{"compound": "Lu2Si2O7(001)", "space_group": "P21/c, no. 14", "system": "terminated by a half layer of O, with Si, O, Lu, O, O, O, Lu, O, Si and 2 O beneath, from the bulk band edges", "method": "HSE06", "ionization energy [eV]": 8.45}
{"compound": "Mg2BaSb2", "space_group": "P-3m1, no. 164", "system": "magnesium monovacancy, at the chemical potential limit most favorable to the defect", "method": "r2SCAN+rVV10 with HSE06 band edges", "midgap formation energy [eV]": 1.39}
{"compound": "SnAg2BaSe4", "space_group": "I222, no. 23", "system": "nitrogen on the selenium site", "method": "DD-RSH-CAM", "E(-/0) - E_VBM [eV]": 0.03, "E_CBM - E(-/0) [eV]": 1.26}
{"compound": "BaHf(PO4)2", "space_group": "C2/m", "system": "interstitial H", "method": "DD-RSH-CAM", "remark": "further charges may be stable", "E(-/+) - E_VBM [eV]": 6.28, "E_CBM - E(-/+) [eV]": 3.07}
{"compound": "PrOBr", "space_group": "P4/nmm", "system": "interstitial Br", "method": "r2SCAN+rVV10 with HSE06 band edges", "N_unpaired (q = +1)": 0.00, "N_unpaired (q = 0)": 1, "N_unpaired (q = -1)": 0.00}
{"compound": "ZrSi2", "space_group": "Cmcm", "system": "dilute P solute", "method": "r2SCAN", "remark": "it replaces Si; with a chemical potential of -0.01 eV for the replaced atom", "enthalpy of solution from the pure element [eV]": -0.13}
{"compound": "MgAl2O4 spinel", "space_group": "Fd-3m", "system": "O vacancy", "method": "r2SCAN with HSE06 band edges", "remark": "further charges may be stable", "PL band width W(300 K) for electron capture by the +2 state [eV]": 0.79}
{"compound": "layered perovskite Ti3La2Li2O10(103)", "system": "terminated by a half layer of TiO, with O beneath, from the bulk band edges", "method": "r2SCAN", "EA [eV]": 3.54}
{"compound": "kesterite ZnAg2SiSe4", "system": "silicon antisite on the zinc site", "method": "r2SCAN with HSE06 band edges", "E(0/2+) - E_VBM [eV]": 1.11, "E_CBM - E(0/2+) [eV]": 0.86}
{"compound": "Y2K5Si4O13F", "space_group": "P21/m, no. 11", "system": "potassium monovacancy, Wyckoff position 2e at (0.3, 0.25, 0.49)", "method": "r2SCAN with HSE06 band edges", "remark": "further charges may be stable", "E(-/0) - E_VBM [eV]": 1.40, "E_CBM - E(-/0) [eV]": 4.78}
{"compound": "tetragonal scheelite VBiO4", "system": "vanadium antisite on the bismuth site", "method": "HSE06", "E(+/2+) - E_VBM [eV]": 0.55, "E_CBM - E(+/2+) [eV]": 2.74, "E(0/+) - E_VBM [eV]": 1.40, "E_CBM - E(0/+) [eV]": 1.89, "E(-/0) - E_VBM [eV]": 2.50, "E_CBM - E(-/0) [eV]": 0.79}
{"compound": "Mo2C", "space_group": "P-31m, no. 162", "system": "molybdenum hopping between interstitial positions, path: the easiest", "method": "r2SCAN on a learned potential's paths", "migration barrier Em [eV]": 0.81}